Computed values

1. amorphous HfO2 surface at a coverage of 6.7 OH per nm², C atom (bonded to 3 H and Si; one of 2 alike) of intact adsorbed SiMe2Cl2, coverage 0.84 per nm²: PBEsol ΔSCF on r²SCAN+rVV10 geometries (remark: its lab check passed, but had no case like this; one small patch, and a learned potential made the glass; at best metastable, as a reacted form is lower; a bond of the surface opens) C 1s core ionization energy (relative to the vacuum level of the surface with no adsorbate, calibrated using one experimental peak) 288.96 eV
2. SiO2(101) (α-cristobalite, 4.9 single silanols/nm²), reaction O-H* + Ge(OEt)4 → O-Ge(OEt)3* + EtOH (first ligand exchange), 1.63 nm² cell: transition-state theory on r²SCAN+rVV10 (remark: this method missed its lab check on barriers) log_10 k(100 °C) for barrier crossing by the adsorbed reactant (k in s⁻¹) 2.6, log_10 k(200 °C) for barrier crossing by the adsorbed reactant (k in s⁻¹) 4.6, log_10 k(300 °C) for barrier crossing by the adsorbed reactant (k in s⁻¹) 5.9, log_10 k(400 °C) for barrier crossing by the adsorbed reactant (k in s⁻¹) 6.8
3. AlN(10-10), with one NH2 on each top Al and one H on each top N, band of the Al-N stretch of NH2 bonded to Al (the higher in wavenumber of 2 such; one mode per cell) at the reacting site before the step N-H* + MoO2Cl2 → N-MoO2Cl* + HCl, 0.9 nm² cell: r²SCAN+rVV10 mean internuclear distance r of the bonds taking part in the stretch 1.829 Å, Cartesian interatomic force constant along the bond 15.4 eV/Å²
4. GaN(0001), with H on three in four of the top Ga atoms, recoil ejection of GaH from the surface, kick along the outward normal to the group GaH as a whole, which has 3 Ga-N bonds to the surface and whose Ga lies 1.55 Å below the highest atom, 1.05 nm² cell at 0 K, one trajectory after a recoil of 9.915 eV: r²SCAN molecular dynamics maximum substrate atom displacement at the moment of GaH escape 0.53 Å